Simulation summary

compound & space group & functional & remark & result \\
\hline
NiAgCu₅ & I4mm & SevenNet-0 (machine-learned potential) & - & polycrystalline shear modulus in the Voigt-Reuss-Hill approximation 37.32 GPa; Hill-averaged Young's modulus 102.6 GPa; elastic tensor component C11 187.8 GPa; elastic tensor component C12 100.0 GPa; elastic tensor component C13 124.2 GPa; elastic tensor component C33 153.5 GPa \\
Cd4HgS2TeSe2 & Cm & Stillinger-Weber (force field) & - & polycrystalline shear modulus in the Voigt-Reuss-Hill approximation 28.32 GPa; Hill-averaged Young's modulus 72.31 GPa; highest phonon frequency at q = 0 for the cell used in the calculation 358.0 1/cm; mixing enthalpy with respect to Cm Cd₄HgS₂Se₃ and Cm Cd₄HgS₂Te₃ 11.17 meV per atom; Poisson's ratio νH in the Hill approximation 0.277; longitudinal sound velocity vl (polycrystalline) 3.911 km s⁻¹ \\
PtAuGa₂ & Pmc2₁ & SevenNet-0 (machine-learned potential) & doubtful: it relaxed to a cell whose proportions differ from the given one's by over 8% & polycrystalline shear modulus in the Voigt-Reuss-Hill approximation 15.98 GPa; Hill-averaged Young's modulus 45.44 GPa; Poisson's ratio νH in the Hill approximation 0.422; longitudinal sound velocity vl (polycrystalline) 3.069 km s⁻¹; transverse wave speed cT in a polycrystalline solid 1.128 km s⁻¹; Debye temperature derived from elastic moduli 146.7 K \\
Ti₃RhIr₈ & P2/m & DFT (r2SCAN) & - & polycrystalline shear modulus in the Voigt-Reuss-Hill approximation 177.7 GPa; Hill-averaged Young's modulus 448.1 GPa; Poisson's ratio νH in the Hill approximation 0.261; longitudinal sound velocity vl (polycrystalline) 5.627 km s⁻¹; transverse wave speed cT in a polycrystalline solid 3.202 km s⁻¹; Debye temperature derived from elastic moduli 437.2 K \\
SrIrNiZn & R3m & SevenNet-0 (machine-learned potential) & - & polycrystalline shear modulus in the Voigt-Reuss-Hill approximation 25.53 GPa; Hill-averaged Young's modulus 69.12 GPa; elastic tensor component C11 166.4 GPa; elastic tensor component C12 101.5 GPa; elastic tensor component C13 36.39 GPa; elastic tensor component C33 90.86 GPa \\
Rh₂Cu₅NiPd₄ & I4mm & PET-OMat-S (machine-learned potential) & - & polycrystalline shear modulus in the Voigt-Reuss-Hill approximation 54.27 GPa; Hill-averaged Young's modulus 146.5 GPa; highest phonon frequency at q = 0 for the cell used in the calculation 240.3 1/cm; mixing enthalpy with respect to P4/mmm RhNi₃Pd₂ and P4/mmm RhCu₃Pd₂ -9.072 meV per atom; Poisson's ratio νH in the Hill approximation 0.350; longitudinal sound velocity vl (polycrystalline) 4.748 km s⁻¹ \\
Nb₆Mn₅Ru & Immm & PET-OMat-S (machine-learned potential) & - & polycrystalline shear modulus in the Voigt-Reuss-Hill approximation 85.21 GPa; Hill-averaged Young's modulus 224.8 GPa; Poisson's ratio νH in the Hill approximation 0.319; longitudinal sound velocity vl (polycrystalline) 6.062 km s⁻¹; transverse wave speed cT in a polycrystalline solid 3.124 km s⁻¹; Debye temperature derived from elastic moduli 424.3 K \\
Ag₂HgSiSe₃Te & Cm & PET-OMAD-S (machine-learned potential) & - & polycrystalline shear modulus in the Voigt-Reuss-Hill approximation 14.34 GPa; Hill-averaged Young's modulus 38.97 GPa; Poisson's ratio νH in the Hill approximation 0.359; longitudinal sound velocity vl (polycrystalline) 3.197 km s⁻¹; transverse wave speed cT in a polycrystalline solid 1.500 km s⁻¹; Debye temperature derived from elastic moduli 168.9 K \\
CaLa₂Ni₄Ga₂ & C2/m & PET-OMat-S (machine-learned potential) & - & polycrystalline shear modulus in the Voigt-Reuss-Hill approximation 23.22 GPa; Hill-averaged Young's modulus 63.13 GPa; Poisson's ratio νH in the Hill approximation 0.359; longitudinal sound velocity vl (polycrystalline) 4.021 km s⁻¹; transverse wave speed cT in a polycrystalline solid 1.884 km s⁻¹; Debye temperature derived from elastic moduli 234.5 K \\
MnFe₃Ni₃ & R3m & PET-OMat-S (machine-learned potential) & - & polycrystalline shear modulus in the Voigt-Reuss-Hill approximation 71.14 GPa; Hill-averaged Young's modulus 156.8 GPa; elastic tensor component C11 211.8 GPa; elastic tensor component C12 29.42 GPa; elastic tensor component C13 -27.48 GPa; elastic tensor component C33 221.2 GPa \\
RbGeH₃ & P2₁/m & hybrid DFT (HSE06) & - & polycrystalline shear modulus in the Voigt-Reuss-Hill approximation 6.07 GPa; Hill-averaged Young's modulus 15.19 GPa; Poisson's ratio νH in the Hill approximation 0.251; longitudinal sound velocity vl (polycrystalline) 2.577 km s⁻¹; transverse wave speed cT in a polycrystalline solid 1.486 km s⁻¹; Debye temperature derived from elastic moduli 182.6 K \\
ScPd₁₄Zn & P4/mmm & PET-OMat-S (machine-learned potential) & - & polycrystalline shear modulus in the Voigt-Reuss-Hill approximation 42.93 GPa; Hill-averaged Young's modulus 117.6 GPa; elastic tensor component C11 226.3 GPa; elastic tensor component C12 88.46 GPa; elastic tensor component C13 137.5 GPa; elastic tensor component C33 180.0 GPa \\
Na₂ScSbSe₄ & P2/m & PET-OMat-S+D3(BJ) (machine-learned potential) & - & polycrystalline shear modulus in the Voigt-Reuss-Hill approximation 30.06 GPa; Hill-averaged Young's modulus 73.70 GPa; Poisson's ratio νH in the Hill approximation 0.226; longitudinal sound velocity vl (polycrystalline) 4.277 km s⁻¹; transverse wave speed cT in a polycrystalline solid 2.545 km s⁻¹; Debye temperature derived from elastic moduli 292.3 K \\
CsBi₂F₇ & Cmmm & SevenNet-0 (machine-learned potential) & - & polycrystalline shear modulus in the Voigt-Reuss-Hill approximation 18.69 GPa; Hill-averaged Young's modulus 48.75 GPa; Poisson's ratio νH in the Hill approximation 0.304; longitudinal sound velocity vl (polycrystalline) 3.447 km s⁻¹; transverse wave speed cT in a polycrystalline solid 1.828 km s⁻¹; Debye temperature derived from elastic moduli 222.9 K \\
In4GaPAs4 & Cm & MACE-MPA-0 (machine-learned potential) & - & polycrystalline shear modulus in the Voigt-Reuss-Hill approximation 23.88 GPa; Hill-averaged Young's modulus 62.89 GPa; Poisson's ratio νH in the Hill approximation 0.317; Vickers hardness (empirical model) 3.606 GPa; longitudinal sound velocity vl (polycrystalline) 4.167 km s⁻¹; transverse wave speed cT in a polycrystalline solid 2.158 km s⁻¹ \\
LaPd₄Sn₆ & I-42m & MACE-MPA-0 (machine-learned potential) & - & polycrystalline shear modulus in the Voigt-Reuss-Hill approximation 18.53 GPa; Hill-averaged Young's modulus 51.16 GPa; elastic tensor component C11 102.6 GPa; elastic tensor component C12 55.83 GPa; elastic tensor component C13 51.22 GPa; elastic tensor component C33 121.1 GPa \\
MgCdAgInS₄ & Cm & DFT (PBEsol) & - & polycrystalline shear modulus in the Voigt-Reuss-Hill approximation 16.09 GPa; Hill-averaged Young's modulus 44.16 GPa; highest phonon frequency at q = 0 for the cell used in the calculation 382.8 1/cm; mixing enthalpy with respect to Cm Mg₂AgInS₄ and Cm Cd₂AgInS₄ -0.254 meV per atom; Poisson's ratio νH in the Hill approximation 0.372; longitudinal sound velocity vl (polycrystalline) 4.305 km s⁻¹ \\
BaCa₃Pd & I4mm & PET-OMat-S (machine-learned potential) & - & polycrystalline shear modulus in the Voigt-Reuss-Hill approximation 10.31 GPa; Hill-averaged Young's modulus 25.86 GPa; elastic tensor component C11 40.14 GPa; elastic tensor component C12 12.27 GPa; elastic tensor component C13 8.80 GPa; elastic tensor component C33 23.62 GPa \\
Ti₈Co₇Ir & I4/mmm & PET-OMat-S (machine-learned potential) & - & polycrystalline shear modulus in the Voigt-Reuss-Hill approximation 64.64 GPa; Hill-averaged Young's modulus 170.6 GPa; highest phonon frequency at q = 0 for the cell used in the calculation 322.9 1/cm; mixing enthalpy with respect to P4/mmm TiIr and P4/mmm TiCo -7.080 meV per atom; Poisson's ratio νH in the Hill approximation 0.320; longitudinal sound velocity vl (polycrystalline) 5.680 km s⁻¹ \\
Ti₈Ru₆CuAg & Fmm2 & PET-OMat-S (machine-learned potential) & - & polycrystalline shear modulus in the Voigt-Reuss-Hill approximation 72.83 GPa; Hill-averaged Young's modulus 192.3 GPa; highest phonon frequency at q = 0 for the cell used in the calculation 315.8 1/cm; mixing enthalpy with respect to Fmmm Ti₄Ru₃Cu and Fmmm Ti₄Ru₃Ag 0.489 meV per atom; Poisson's ratio νH in the Hill approximation 0.321; longitudinal sound velocity vl (polycrystalline) 5.842 km s⁻¹ \\
Ca2Pd3Sb2 & C2/m & PET-MAD-S 1.6 (machine-learned potential) & - & polycrystalline shear modulus in the Voigt-Reuss-Hill approximation 28.06 GPa; Hill-averaged Young's modulus 74.98 GPa; Poisson's ratio νH in the Hill approximation 0.336; longitudinal sound velocity vl (polycrystalline) 4.021 km s⁻¹; transverse wave speed cT in a polycrystalline solid 1.997 km s⁻¹; Debye temperature derived from elastic moduli 239.3 K \\
FeRhNi₂ & I4/mmm & PET-OMat-S (machine-learned potential) & - & polycrystalline shear modulus in the Voigt-Reuss-Hill approximation 81.53 GPa; Hill-averaged Young's modulus 209.3 GPa; elastic tensor component C11 216.3 GPa; elastic tensor component C12 144.6 GPa; elastic tensor component C13 123.3 GPa; elastic tensor component C33 234.9 GPa \\
In₃AsS₃ & Cm & PET-OMat-S (machine-learned potential) & - & polycrystalline shear modulus in the Voigt-Reuss-Hill approximation 10.77 GPa; Hill-averaged Young's modulus 28.44 GPa; Poisson's ratio νH in the Hill approximation 0.321; longitudinal sound velocity vl (polycrystalline) 3.129 km s⁻¹; transverse wave speed cT in a polycrystalline solid 1.607 km s⁻¹; Debye temperature derived from elastic moduli 173.8 K \\
Ni5Co3Cu3 & Cm & EAM (force field) & - & polycrystalline shear modulus in the Voigt-Reuss-Hill approximation 74.68 GPa; Hill-averaged Young's modulus 194.9 GPa; highest phonon frequency at q = 0 for the cell used in the calculation 294.2 1/cm; mixing enthalpy with respect to C2/m Ni₅Cu₆ and C2/m Ni₅Co₆ 8.181 meV per atom; Poisson's ratio νH in the Hill approximation 0.305; longitudinal sound velocity vl (polycrystalline) 5.466 km s⁻¹ \\